First-principles data

According to r2SCAN+rVV10, trigonal MnS2 (manganese disulfide) (space group P-3m1, no. 164) has a magnetic moment of 1.00 μB per atom.
According to r2SCAN+D3(BJ)-ATM, W3VS6Se2 (space group P3m1) (at 4 GPa) has a magnetic moment of 0.08 μB per atom.
According to DFT-PBEsol, tetragonal Mn2Ir2Co2GaSi (space group P-4m2, no. 115) has a magnetic moment of 1.13 μB per atom.
At the hybrid DFT (HSE06) level, tetragonal Mn4Fe3Ni (space group P-4m2, no. 115) shows a magnetic moment of 3.25 μB per atom.
According to DFT-PBEsol, monoclinic MgAg2MnO4 (space group P2/m, no. 10) (-1.5% equibiaxial strain in (001)) has a magnetic moment of 0.38 μB per atom.
At the BLYP+U level, monoclinic AmI2 (americium(II) iodide) (space group P21/c, no. 14) shows a magnetic moment of 2.33 μB per atom.
According to BEEF-vdW, rhombohedral MnZn4Sn (space group R3m, no. 160) has a magnetic moment of 0.00 μB per atom.
According to LAK, tetragonal TaCo2 (space group I4/mmm, no. 139) has a magnetic moment of 1.04 μB per atom.